Simulation summary

Crystal & Space group & System & Method & Remark & Result \\
\hline
WSeTe & Pmmn & neutral vacancy on the Se sublattice, 24-atom supercell, elemental reference states & vdW-DF3-opt2 & doubtful: it includes the strain energy of another functional's geometry & defect formation energy 3.10 eV \\
V5Pd & C2/m & (100) surface plane, 8.9 Å thick & HSE06 & - & density of states within about 0.2 eV of the Fermi level 0.567 states/eV per atom \\
PdAuAgIn & I-4m2 & (100) surface, 6.2 Å film & HSE06 & - & work function 4.32 eV \\
CoFCl & P21/m & - & rVV10 & doubtful & mean electron mass 5.55 m_e \\